Computed values

Ba2P2S6 (P21/c, #14) by r²SCAN+rVV10 => G 15 GPa, E-modulus 37 GPa
Zn7Si3O12Te (P-43n) by DFT (r2SCAN) => G 37 GPa, E-modulus 100 GPa